Calculated properties

Gallium on the germanium site (next to 3 Ir and 6 Mg) in MgIrGe [P-62m] (substitution level 1/9) was studied in DFT-PBEsol, where its density of states N(E) averaged over approximately EF ± 0.4 eV equals 0.332 states/eV per atom.
Within DFT-PBEsol, the neutral hafnium vacancy in Y2HfN3 [I4/mmm] (30-atom simulation cell) is found to have a density of states N(E) averaged over approximately EF ± 0.4 eV of 0.103 states/eV per atom.
Within DFT-r2SCAN, Rh4CoAl5 [P4/mmm] is found to have a density of states N(E) averaged over approximately EF ± 0.4 eV of 0.252 states/eV per atom, a spin polarisation near the Fermi level of 18.45 % and a max. atomic spin moment ms of 0.718 Bohr magnetons.
A neutral In-on-Pd antisite in PdNi2InSb [P3m1] (30-atom cell) was studied in HSE12s, where its density of states N(E) averaged over approximately EF ± 0.4 eV equals 0.372 states/eV per atom.
The neutral oxygen vacancy (next to 1 V) in Sr4MoVO8 [Cmmm] (28-atom simulation cell) was studied in DFT-r2SCAN, where its density of states N(E) averaged over approximately EF ± 0.4 eV equals 0.239 states/eV per atom, its spin polarisation near the Fermi level equals 76.24 %, its net μ_spin per cell equals 5.764 Bohr magnetons and its max. atomic spin moment ms equals 1.342 Bohr magnetons.
ordered AlAs0.375P0.125Sb0.5 [R-3m] was studied in SCAN+rVV10, where its density of states N(E) averaged over approximately EF ± 0.4 eV equals 0.336 states/eV per atom.
Within DFT-PBEsol, Ta5V2C7 [R-3m] is found to have a density of states N(E) averaged over approximately EF ± 0.4 eV of 0.378 states/eV per atom.
Within TASK, Ga substituting for Au (site 3 of 3) in Au5Ag [P-6m2] (2.22% Ga) is found to have a density of states N(E) averaged over approximately EF ± 0.4 eV of 0.255 states/eV per atom.